formula	space group	theory	remark	result
ordered Mg0.5Cd0.5I2	R-3m	r2SCAN+rVV10	-	mean electron mass 0.67 electron masses
Fe2BiSi2O9	P1	r2SCAN+U+rVV10	-	bulk modulus 68 GPa
NiCu	P63/mmc	DFT-r2SCAN	-	interband ε2 (0.5 eV) 79; interband ε2 (0.75 eV) 48; interband ε2 (1 eV) 35; interband ε2 (1.25 eV) 31; interband ε2 (1.5 eV) 27; interband ε2 (2 eV) 20
MoVSr2O6	Cmmm	r2SCAN+U	-	electron mass (along a) 0.48 m_e; electron mass (along b) 6.8 m_e; electron mass (along c) 14 m_e
Cr3ScO9	Cc	r2SCAN+U	-	field gradient Vzz (Sc) -1.04 ×10²¹ V/m²; field gradient's asymmetry (Sc) 0.96; quadrupole coupling size (Sc) 5.53 MHz; highest NQR line (Sc) 1.07 MHz
CsSrNp2O7	C2/m	r2SCAN+U	-	electrons per atom (filled shells, Cs 5p) 5.9; band centre from the valence band top (filled shells, Cs 5p) -7.67 eV; electrons per atom (filled shells, Np 6d) 1.6; band centre from the valence band top (filled shells, Np 6d) -4.06 eV; electrons per atom (filled shells, Np 5f) 3.6; band centre from the valence band top (filled shells, Np 5f) -2.03 eV
Ho5FrS8	C2/m	r2SCAN+rVV10	-	electron mass (along b) 0.27 m_e; electron mass (at 30° from the normal to the ab plane) 1.2 m_e; electron mass (at 7° from [10−1]) 2.2 m_e
Y2AuZn	P4/mmm	DFT-r2SCAN	-	resistivity times mean free path along worst axis 19.1 ×10⁻¹⁶ Ω m²
anti-Th3P4-type Bi3Nd4	-	r2SCAN+rVV10	-	states at the Fermi level 0.80 per eV per atom
GaScY	P-62m	DFT-r2SCAN	-	states at the Fermi level 0.53 per eV per atom
SrMg4Pt2	P42/mnm	DFT-r2SCAN	metallic, and in good metals electrons carry most of the heat	bulk over shear modulus 2.38; longitudinal sound speed 3.98 km/s; transverse sound speed 2.06 km/s; mean sound speed 2.31 km/s; Debye temperature 248 K; minimum lattice thermal conductivity 0.59 W/(m K)
Ir2Ca8Sr	C2/m	DFT-r2SCAN	-	mean Bader basin volume (Sr) 40.6 Å³; mean Bader basin volume (Ca) 26.5 Å³; mean Bader basin volume (Ir) 58.8 Å³
PuUK2O6	Fm-3m	DFT-r2SCAN	-	net moment 0.4 μB per atom
La2MnScSe6	P21/c	DFT-HSE06	-	theoretical band gap 0.2 eV
PdNa6F12	P-1	DFT-HSE06	-	sizes of the largest moments within atomic spheres (F) 0.48 μB
CoNbB	P-62m	DFT-r2SCAN	-	electrons per atom (filled shells, Nb 4d) 4.2; band centre from the Fermi level (filled shells, Nb 4d) -3.36 eV; electrons per atom (filled shells, Co 3d) 7.7; band centre from the Fermi level (filled shells, Co 3d) -2.79 eV; electrons per atom (filled shells, B 2p) 2.7; band centre from the Fermi level (filled shells, B 2p) -3.79 eV
Ru2Nb2La	I4/mmm	DFT-r2SCAN	-	volume 21 Å³ per atom
AgEu2Si3	Fddd	DFT-r2SCAN	-	nearest neighbours (Si–Si) 2.34 Å; nearest neighbours (Ag–Si) 2.48 Å; nearest neighbours (Eu–Si) 3.16 Å
Pb13Rh4La3	Pm-3n	DFT-r2SCAN	-	states at the Fermi level 0.37 per eV per atom
PdNbSi	Pnma	DFT-r2SCAN	-	absorption of a small sphere in water (400 to 700 nm) 13 μm²/μm³; absorption of a small sphere in water (700 to 1350 nm) 4.2 μm²/μm³
In4Pd5Mn	P4/mmm	DFT-r2SCAN	-	mean Bader charge (Mn) 0.86 e; mean Bader charge (Pd) -0.66 e; mean Bader charge (In) 0.61 e
Ba2ScPd3As4	P-4m2	DFT-r2SCAN	-	plasma frequency 2.85 eV; rms Fermi velocity 4.57 ×10⁵ m/s; resistivity times mean free path 32.8 ×10⁻¹⁶ Ω m²; lowest plasma frequency 0.97 eV; highest plasma frequency 3.42 eV; resistivity times mean free path along best axis 23.4 ×10⁻¹⁶ Ω m²
Co4PdSe8	F-43m	DFT-r2SCAN	-	permittivity at 633 nm (ε1) 6.6; permittivity at 633 nm (ε2) 14
PaHgLiCl6	P-31c	r2SCAN+rVV10	-	electron density of states mass 37 m_e; effective density of conduction states at 300 K 5.7e+21 per cm³; distance to the next conduction band 0.00 eV; hole mass 11 m_e; hole density of states mass 9.6 m_e; effective density of valence states at 300 K 7.5e+20 per cm³